DFT results

Crystal; Space group; Theory; Remark; Logarithmic volume derivative of the magnetic moment; Bulk modulus under hydrostatic loading [GPa]
CoTm2Ge2; C2/m; r²SCAN; 4f moments left out; 9.35; 99.8
ZrTiPdIn; P4mm; r²SCAN; -; 1.68; 112
AuPt4Ni; P4/mmm; r²SCAN; -; 0.48; 234
Au4Yb; I4/m; r²SCAN; -; -1.47; 109
Ga3Fe2; P-3m1; r²SCAN; -; 0.79; 108
Zn4ZrY5; P4/mmm; r²SCAN; -; 2.13; 62.5
Sc2Y5La2; P-1; r²SCAN; -; 2.48; 34.6
AlFe6Ti; P4/mmm; r²SCAN; -; 0.75; 162